formula	space group	system	method	remark	¹⁷⁷Hf Fermi contact hyperfine interaction [MHz]	axial hyperfine constant b of hafnium-177 with A∥ = a + 2b [MHz]
monoclinic hafnium dioxide	P21/c	Mo substituting for Hf (Mo_Hf), charge 0, spin 1, about C1 symmetry, nucleus: Hf with 7 O at 2.04 to 2.24 Å, 3.41 Å from the atom with the most spin	DD-PBE0 on HSE06 geometries	hardly checked against measurements for such a metal; the isotropic part lacks core polarization	5.19	0.26